[HSE06 on r2SCAN geometries] InGaZnO4 (amorphous, quench rate = 270 K/ps), In atom (bonded to 5 O at 2.02 to 2.23 Å), defect-free, melt-quenched sample 6 (remark: such values missed their lab check, which had only other elements; a learned potential made the glass): QCC C_Q for In-115 = -301 MHz